Computed values

Compound; Theory; Remark; Segregation energy relative to the same defect in bulk RuAl (negative = favourable) [eV]
diffusion of the pair of substitutional Cl and a vacancy on Ru sites along the Σ5 (210)[001] symmetric tilt grain boundary in CsCl-type RuAl; PBEsol; not checked against measurements; -1.82